| compound | symmetry | case | method | remark | result | measured |
|---|---|---|---|---|---|---|
| indium yttrium aluminum nitride (InY<sub>2</sub>AlN<sub>4</sub>) | No. 82 | - | GGA-PBEsol | - | volume 15 Å³/atom | - |
| Ga<sub>2</sub>AlN<sub>2</sub>Sb | No. 156 | - | r²SCAN | - | volume 16 Å³/atom | - |
| CsCl-type ruthenium monosilicide | No. 221 | - | GGA-PBEsol | - | phonon-limited resistivity at 300 K 4 μΩ cm | - |
| LaF<sub>2</sub>Cl | No. 166 | - | r²SCAN+D3(BJ) | - | volume 19 Å³/atom | - |
| Sc<sub>2</sub>S<sub>2</sub>Te | No. 71 | - | r²SCAN | - | lattice constant a 3.914 Å; lattice constant b 5.092 Å; lattice constant c 12.63 Å; density 3.715 g/cm³; mean distance to the nearest neighbour 2.637 Å; shortest distance from S to its first shell of neighbours 2.569 Å | - |
| TaNi4Al5 | P4/mmm | - | GGA-PBEsol | - | elastic constant C33 219.9 GPa; elastic constant C44 127.0 GPa; Poisson's ratio (Hill average) 0.283; longitudinal speed of sound in a polycrystal 6.309 km/s; transverse speed of sound in a polycrystal 3.472 km/s; elastic Debye temperature 494.8 K | - |
| Cu2SnSiO6 | Pmm2 | - | r²SCAN+D3(BJ) | not the ground state | mean electron mass 1.55 m_e | - |
| RuAl | Amm2 | - | GGA-PBEsol | - | density of states within about 0.2 eV of the Fermi level 0.729 states/eV per atom | - |
| La4PSbBi2 | P2/m | - | PET-MAD-S 1.6 (machine-learned potential) | - | shear modulus (Hill average) 29.95 GPa; Young's modulus (Hill average) 74.06 GPa; Poisson's ratio (Hill average) 0.236; longitudinal speed of sound in a polycrystal 3.545 km/s; transverse speed of sound in a polycrystal 2.083 km/s; elastic Debye temperature 212.4 K | - |
| ordered In<sub>0.8</sub>Al<sub>0.2</sub>P | No. 160 | - | r²SCAN | without LO-TO splitting | top optical phonon 439 cm-1 | - |
| Pd-In compound Pd<sub>5</sub>In | No. 189 | in the unit cell of Ag<sub>5</sub>In | HISS | - | density of states within about 0.2 eV of the Fermi level 0.371 states/eV per atom | - |
| ScNbO<sub>4</sub> (scandium orthoniobate) | No. 12 | - | LDA | doubtful: it includes the strain energy of another functional's geometry | energy of formation -3.5 eV/atom | - |
| AcSBr | No. 129 | uniaxial [001] strain of -1.2% | vdW-DF2 | - | volume 34 Å³/atom | - |
| TiRhCu | C2/c | +4.5% biaxial strain in the (010) plane | BLYP | - | volume 16 Å³/atom | - |
| vanadium gallium carbide (V<sub>2</sub>GaC) | No. 160 | - | GGA-PBEsol | - | density of states within about 0.2 eV of the Fermi level 0.519 states/eV per atom; mean Fermi velocity 3.277 10⁵ m/s; shear modulus (Hill average) 136.8 GPa; Young's modulus (Hill average) 331.5 GPa; elastic constant C11 369.5 GPa; elastic constant C12 83.52 GPa | - |
| KTaO3 | Pm-3m | -0.75% biaxial strain in the (110) plane | WC | - | theoretical band gap 2.0 eV | unstrained KTaO3 (Pm-3m): band gap 3.4 eV |